Computed values

Ba4PdSb2 in I-42d, (001) surface | DFT-r2SCAN | surface formation energy 0.51 J/m²
Ti₂NbC₃ (titanium niobium carbide) in #164, (10-12) slab | DFT-r2SCAN | surface formation energy 1.61 J/m²
beta-divanadium nitride in #162, (10-10) slab | DFT-r2SCAN | surface formation energy 3.02 J/m²
MgAl₂Ti₃O₁₀ (magnesium aluminum titanium oxide) in #38, (201) slab | DFT-r2SCAN | surface formation energy 1.19 J/m²
orthorhombic scandium tungstate, (100) slab | DFT-r2SCAN | surface formation energy 0.40 J/m²
ZrTi4Sn3O16 in Pc, (010) surface | DFT-r2SCAN | surface formation energy 1.13 J/m²
Li2Ca2Cu3Zn12 in R-3m, (11-23) surface | DFT-r2SCAN | surface formation energy 1.11 J/m²
ordered Hf₀.₅Zr₀.₅RhSb in #115, (001) slab | DFT-r2SCAN (remark: may be polar) | surface formation energy 1.81 J/m²
intermetallic AuSn₂ in #164, (02-21) slab | r²SCAN+rVV10 | surface formation energy 0.76 J/m²
SiS₂ (silicon disulfide) in #137, (001) slab | r²SCAN+rVV10 | surface formation energy 0.15 J/m²
DyNbB₄ (dysprosium niobium boride) in #191, (0001) slab | DFT-PBEsol | surface formation energy 2.94 J/m²
intermetallic YHfPd₆ in #225, (110) slab | DFT-r2SCAN | surface formation energy 1.84 J/m²
RbGeF₃ in #33, (100) slab | DFT-r2SCAN | surface formation energy 0.19 J/m²
ordered Cd₀.₂₅Zn₀.₇₅Se in #4, (10-1) slab | r²SCAN+rVV10 | surface formation energy 0.48 J/m²
Nd₃Th₄N₇ (neodymium thorium nitride) in #146, (11-23) slab | DFT-r2SCAN | surface formation energy 1.44 J/m²
Mg4Hg2CdGa in I4/mcm, (110) surface | DFT-r2SCAN | surface formation energy 0.66 J/m²
Mg8Pd9Sn8 in F-43m, (331) surface | DFT-r2SCAN | surface formation energy 1.01 J/m²
KAgSe (potassium silver selenide) in #63, (010) slab | r²SCAN+rVV10 | surface formation energy 0.41 J/m²
RbSbTeSe in #1, (100) slab | r²SCAN+rVV10 (remark: may be polar) | surface formation energy 0.27 J/m²
carbon tetrafluoride phase II, (20-3) slab | r²SCAN+rVV10 | surface formation energy 0.10 J/m²
intermetallic Nb₃Ag in #223, (321) slab | r²SCAN+rVV10 | surface formation energy 2.52 J/m²
Na₂NiTiO₄ (sodium nickel titanium oxide) in #13, (011) slab | r²SCAN+U | surface formation energy 0.96 J/m²
KBa3Ta4O12 in Im-3m, (211) surface | DFT-r2SCAN | surface formation energy 1.42 J/m²
Cu₂CdGeSeS₃ in #8, (001) slab | DFT-r2SCAN (remark: may be polar) | surface formation energy 0.97 J/m²